Calculated properties

| crystal | space group | case | functional | HSE06 starting-point band gap for G0W0 [eV] |
|---|---|---|---|---|
| LaCu$_{2}$O$_{4}$ | C2/c, #15 | start: HSE06 | DFT (HSE06) | 1.50 |